HSE06+D3(BJ) run on GaS in P6_3/mmc, started as NiAs type finished: density of states within about 0.2 eV of the Fermi energy = 0.250 states/eV per atom, mean Fermi speed = 8.894 10⁵ m/s
HSE run on Sc2CrN3 in I4/mmm (remark: not the ground state) finished: net spin moment = 0.50 μB per atom
GGA-PBEsol run on Y2Pd2CdHgGe4 in C222 finished: atomic volume = 19.1 Å3/atom
optB86b-vdW run on ordered Cd0.75Hg0.25O in Pm-3m finished: atomic volume = 13.6 Å3/atom
GGA-PBEsol run on In2Al2PAs3 in P3m1, -2.4% biaxial strain in the (10-10) plane finished: atomic volume = 24.0 Å3/atom
PET-OMat-S+D3(BJ) (machine-learned potential) run on SnPt2S2Se4 in C2 (remark: doubtful: it relaxed to a cell whose proportions differ from the given one's by over 8%) finished: lowest Γ-point phonon frequency excluding acoustic modes (imaginary reported as negative) = 68.29 cm-1
LAK run on Pt7Ag in Fm-3m, on the lattice of Pt7Ni (remark: doubtful) finished: density of states within about 0.2 eV of the Fermi energy = 1.217 states/eV per atom
r²SCAN run on RuIrGa2 in P4/mmm finished: density of states within about 0.4 eV of the Fermi energy = 0.396 states/eV per atom, G_Hill = 111.5 GPa, VRH-averaged elastic modulus E = 289.8 GPa, ω_max(Γ) of the simulation cell = 264.6 cm-1, E_mix (ref. IrGa and RuGa, both Pm-3m) = -65.47 meV/atom, Hill-averaged Poisson ratio = 0.299
r²SCAN run on ordered Sc0.8Ga0.2N in Immm finished: conduction-band effective mass = 0.32 mₑ
PET-OMAD-S+D3(BJ) (machine-learned potential) run on MgGaAlSe3Te in P1 finished: G_Hill = 19.56 GPa, VRH-averaged elastic modulus E = 50.10 GPa, Hill-averaged Poisson ratio = 0.281, longitudinal wave speed cL in a polycrystal = 3.751 km s⁻¹, S-wave velocity of the polycrystalline material = 2.071 km s⁻¹, θD from the mean sound velocity = 234.2 K
r²SCAN+SOC run on FrBa2F5 in I4/mmm finished: atomic volume = 22.5 Å3/atom
HSE run on LaLiSTe in R-3m, +0.75% biaxial strain in the (10-10) plane finished: lowest Γ-point phonon frequency excluding acoustic modes (imaginary reported as negative) = 52.88 cm-1